T-phase (P42/nmc) ZrO2 (112) film with 8 layers of metal ions and vacuum on both sides, 1 adsorbed HCl per face per 37 Å² surface unit cell, indices based on a 3.6 × 3.6 × 5.2 Å unit cell
functional: r2SCAN+rVV10
remark: not checked against measurements; it may have no barrier to the lower form; sensitive to the arrangement of H; only metastable
average Bader charge on the cations of cation plane 7, counting from the surface of higher vacuum energy: 2.66 e
average Bader charge on the cations of cation plane 8, counting from the surface of higher vacuum energy: 2.63 e

a free-standing (101) film of 8 cation layers cut from polar orthorhombic (Pca21) HfO2, polar axis c, with 2 × (O replaced by 2 F) on each face per 36 Å² cell
functional: r2SCAN+rVV10
remark: not checked against measurements; it may have no barrier to the lower form; only metastable
average cation Bader charge in cation layer 7 (counted from the positive polar surface): 2.69 e
average cation Bader charge in cation layer 8 (counted from the positive polar surface): 2.70 e

T-phase (P42/nmc) Hf0.5Zr0.5O2 (110) film with 7 layers of metal ions and vacuum on both sides, pristine surface, alternating planes of hafnium and zirconium, indexed using lattice parameters 3.6, 3.6 and 5.2 Å
functional: r2SCAN+rVV10
remark: not checked against measurements; the film left that phase as it relaxed, and what it became depends on the search
average Bader charge on the cations of cation plane 7, counting from the surface of higher vacuum energy: 2.60 e